Simulation summary

Crystal, Method, Ideal work of separation [J/m2], Shortest interatomic distance across the interface [angstrom], Interface dipole [eV]
cubic ZnS(110)/GeSe(001) interface, r2SCAN+rVV10, 0.387, 2.67, 0.704